Computed values

## zinc-blende InP in F-43m, In on P's site, charge -1, spin 1/2, about Cs symmetry, nucleus: P with 4 In at 2.56 to 2.57 Å, 4.26 Å from the atom with the most spin, mean of 2 alike
hybrid DFT (HSE06) results
remark: the isotropic part lacks core polarization
³¹P principal hyperfine coupling constant (smallest in magnitude): 62.0 MHz
³¹P hyperfine parameter Ayy (principal value of intermediate magnitude): 64.1 MHz
³¹P HFC Azz (principal value of largest magnitude): 123 MHz

## gallium monophosphide, Te–vacancy defect pair (Te_P–Va_Ga), charge +1, spin 3/2, about C3v symmetry, nucleus: P with 4 Ga at 2.35 to 2.38 Å, 6.68 Å from the atom with the most spin, mean of 3 alike
hybrid DFT (HSE06) results
remark: the ground state is unsure; the isotropic part lacks core polarization
³¹P principal hyperfine coupling constant (smallest in magnitude): 3.17 MHz
³¹P hyperfine parameter Ayy (principal value of intermediate magnitude): 3.32 MHz
³¹P HFC Azz (principal value of largest magnitude): 7.95 MHz